When monoclinic NbTaYLaO$_{8}$ (C2, monoclinic) is calculated with DFT (r2SCAN) (remark: doubtful: it includes the strain energy of another functional's geometry), the LaYNb$_{2}$O$_{8}$–LaYTa$_{2}$O$_{8}$ mixing energy (C2 endmembers as reference) is 0.415 meV per atom.